DFT results

Within r2SCAN+SOC, the NbTa$_4$C$_4$(001) surface (space group No. 87) (6.7 Å film) is found to have a work function φ of 3.55 eV.
the MoWC(10$\bar{1}$0) surface (space group No. 164) (10.5 Å film) was studied in DFT (LDA), where its work function φ equals 4.13 eV.
Within hybrid DFT (HSE06), the IrV$_2$Ti(110) surface (space group No. 40) (5.9 Å film) is found to have a work function φ of 4.00 eV.
Within HSE12, the GaZnPdRh(110) surface (space group No. 99) (10.7 Å film) is found to have a work function φ of 4.82 eV.
Within r2SCAN+SOC, the Y$_3$CTe(100) surface (space group No. 63) (7.6 Å film) is found to have a work function φ of 2.97 eV.
the GaHfSc$_2$(110) surface (space group No. 123) (9.0 Å film) was studied in hybrid DFT (HSE06), where its work function φ equals 3.63 eV.
the Hf$_3$Mg$_5$(110) surface (space group No. 123) (6.6 Å film) was studied in HSEsol, where its work function φ equals 3.59 eV.
Within r2SCAN+SOC, the AlGa$_2$Hf$_2$(100) surface (space group No. 43) (11.6 Å film) is found to have a work function φ of 4.04 eV.